First-principles data

Within DFT (r2SCAN), an extra Pt atom in hydrogenated amorphous silicon carbonitride (SiCN:H) with 39% H (charge +2, mean over cells' lowest sites) (remark: this method missed its lab check; the glass is a bond-switching model) is found to have a distance from Pt to its nearest atom of 1.71 Å.